vacancy-compensated Sc-doped ZrO2 (monoclinic, P21/c) with 18.8% Sc on cation sites and 4.69% vacancies on O sites, stress-free, one quasi-random Zr26Sc6O61 cell
functional: PBEsol
remark: not checked against measurements
shortest axis of the pseudocubic unit cell: 5.147 Å
intermediate-length cell edge in the pseudocubic setting: 5.177 Å
longest edge of the pseudocubic cell: 5.281 Å

Ge-substituted Pca2₁ ZrO2, 6.25% of cation sites, clamped to the polar phase's (001) plane at 0% biaxial strain, in its own lowest orientation, one quasi-random Zr30Ge2O64 cell
functional: r²SCAN+rVV10
remark: not checked against measurements
shortest axis of the pseudocubic unit cell: 5.042 Å
intermediate-length cell edge in the pseudocubic setting: 5.069 Å
longest edge of the pseudocubic cell: 5.296 Å

Pca2₁ Hf0.5Zr0.5O2 with 6.25% Sc on cation sites, compensated by vacancies on 1.56% of O sites, clamped to the polar phase's (001) plane at -1% biaxial strain, in its own lowest orientation, one quasi-random Hf15Zr15Sc2O63 cell
functional: r2SCAN
remark: not checked against measurements
shortest axis of the pseudocubic unit cell: 5.000 Å
intermediate-length cell edge in the pseudocubic setting: 5.120 Å
longest edge of the pseudocubic cell: 5.204 Å

tetragonal (P42/nmc) Hf0.5Zr0.5O2 with Sc on 6.25% of the cation sites and F on 3.12% of the anion sites, stress-free, one quasi-random Hf15Zr15Sc2O62F2 cell
functional: LDA
remark: not checked against measurements
shortest axis of the pseudocubic unit cell: 5.020 Å
intermediate-length cell edge in the pseudocubic setting: 5.020 Å
longest edge of the pseudocubic cell: 5.108 Å

tetragonal (P42/nmc) Hf0.5Zr0.5O2:Er with Er at a cation-site fraction of 6.25% and compensating V_O at an O-site fraction of 1.56%, clamped to the polar phase's (111) plane at 0% biaxial strain, in its own lowest orientation, one quasi-random Hf15Zr15Er2O63 cell
functional: r²SCAN+rVV10
remark: not checked against measurements
shortest axis of the pseudocubic unit cell: 5.075 Å
intermediate-length cell edge in the pseudocubic setting: 5.088 Å
longest edge of the pseudocubic cell: 5.182 Å

tetragonal (P42/nmc) HfO2:La with La at a cation-site fraction of 6.25% and compensating V_O at an O-site fraction of 1.56%, clamped to the polar phase's (111) plane at -2% biaxial strain, in its own lowest orientation, one quasi-random Hf30La2O63 cell
functional: LDA
remark: not checked against measurements; the tetragonal cell is distorted, and is tetragonal only on average
shortest axis of the pseudocubic unit cell: 5.031 Å
intermediate-length cell edge in the pseudocubic setting: 5.056 Å
longest edge of the pseudocubic cell: 5.101 Å

Hf0.5Zr0.5O2 in the antipolar orthorhombic Pbca structure with a non-compensated O vacancy content of 3.12% (per O site), stress-free, one quasi-random Hf16Zr16O62 cell
functional: r2SCAN
remark: not checked against measurements
shortest axis of the pseudocubic unit cell: 5.028 Å
intermediate-length cell edge in the pseudocubic setting: 5.062 Å
longest edge of the pseudocubic cell: 5.248 Å

tetragonal (P42/nmc) Hf0.5Zr0.5O2, stress-free, one quasi-random Hf16Zr16O64 cell
functional: r2SCAN
shortest axis of the pseudocubic unit cell: 5.075 Å
intermediate-length cell edge in the pseudocubic setting: 5.075 Å
longest edge of the pseudocubic cell: 5.213 Å

antipolar orthorhombic Pbca ZrO2 with an ytterbium cation fraction of 6.25% and a compensating oxygen-vacancy concentration of 1.56% of O sites, stress-free, one quasi-random Zr30Yb2O63 cell
functional: r²SCAN+rVV10
remark: not checked against measurements
shortest axis of the pseudocubic unit cell: 5.045 Å
intermediate-length cell edge in the pseudocubic setting: 5.108 Å
longest edge of the pseudocubic cell: 5.267 Å

Ce-substituted Pca2₁ HfO2, 6.25% of cation sites, clamped to the polar phase's (001) plane at -3% biaxial strain, in its own lowest orientation, one quasi-random Hf30Ce2O64 cell
functional: r2SCAN
remark: not checked against measurements
shortest axis of the pseudocubic unit cell: 4.906 Å
intermediate-length cell edge in the pseudocubic setting: 5.110 Å
longest edge of the pseudocubic cell: 5.326 Å

vacancy-compensated Al-doped ZrO2 (monoclinic, P21/c) with 18.8% Al on cation sites and 4.69% vacancies on O sites, stress-free, one quasi-random Zr26Al6O61 cell
functional: r²SCAN+rVV10
remark: not checked against measurements
shortest axis of the pseudocubic unit cell: 5.063 Å
intermediate-length cell edge in the pseudocubic setting: 5.130 Å
longest edge of the pseudocubic cell: 5.247 Å

tetragonal (P42/nmc) HfO2:Y with Y at a cation-site fraction of 18.8% and compensating V_O at an O-site fraction of 4.69%, stress-free, one quasi-random Hf26Y6O61 cell
functional: PBEsol
remark: the tetragonal cell is distorted, and is tetragonal only on average; nearer to cubic than to tetragonal
shortest axis of the pseudocubic unit cell: 5.101 Å
intermediate-length cell edge in the pseudocubic setting: 5.111 Å
longest edge of the pseudocubic cell: 5.133 Å